r²SCAN gives interstitial hydrogen in low quartz (SiO2) (charge -1) (remark: such values missed their lab check; the frozen core may make Si's shifts 10 to 20% too large) an initial-state Si 2p core-level shift ΔEB with respect to the perfect crystal for the atom at 1.5 Å from the defect centre of -2.03 eV, an initial-state Si 2p core-level shift ΔEB with respect to the perfect crystal for the atom at 2.7 Å from the defect centre of -1.17 eV, an initial-state Si 2p core-level shift ΔEB with respect to the perfect crystal for the atom at 2.8 Å from the defect centre of -1.16 eV, an initial-state Si 2p core-level shift ΔEB with respect to the perfect crystal for the atom at 3.0 Å from the defect centre of -0.66 eV, an initial-state Si 2p core-level shift ΔEB with respect to the perfect crystal for the atom at 3.1 Å from the defect centre of -0.73 eV and an initial-state Si 2p core-level shift ΔEB with respect to the perfect crystal for the atom at 3.3 Å from the defect centre of -0.71 eV.

r²SCAN gives a complex of interstitial hydrogen and substitutional germanium in Si (charge -1) (remark: such values missed their lab check; one k-point can split like atoms by about 0.3 eV; the frozen core may make Si's shifts 10 to 20% too large) an initial-state Si 2p core-level shift ΔEB with respect to the perfect crystal for the atom at 0.5 Å from the defect centre of -0.46 eV, an initial-state chemical shift of the Si 2p binding energy with respect to the defect-free host, averaged over 3 atoms located 2.5 Å from the center of the defect of -0.49 eV, an initial-state chemical shift of the Si 2p binding energy with respect to the defect-free host, averaged over 3 atoms located 3.8 Å from the center of the defect of -0.29 eV, an initial-state chemical shift of the Si 2p binding energy with respect to the defect-free host, averaged over 3 atoms located 3.9 Å from the center of the defect of -0.34 eV, an initial-state chemical shift of the Si 2p binding energy with respect to the defect-free host, averaged over 4 atoms located 4.5 Å from the center of the defect of -0.25 eV and an initial-state Si 2p core-level shift ΔEB with respect to the perfect crystal for the atom at 6.0 Å from the defect centre of -0.31 eV.